First-principles data

Crystal, Case, Theory, Remark, Bader partial charge on the reacting B atom in the transition-state structure [e], Bader partial charge on the reacting Mo atom in the transition-state structure [e]
amorphous Al₂O₃ surface with an OH density of 7.2 nm⁻², "reaction O-[C6H12BO2]* + MoCl5 → O-MoCl4* + [C6H12BO2]Cl at a full inhibitor layer of pinacolborane (bound by HBpin + H* → BC6H12O2* + H2; 2.7 per nm²), A = 1.11 nm² per cell", r2SCAN+rVV10, one patch of a glass that a learned potential made; the slab has a lower form, 2.31, 2.19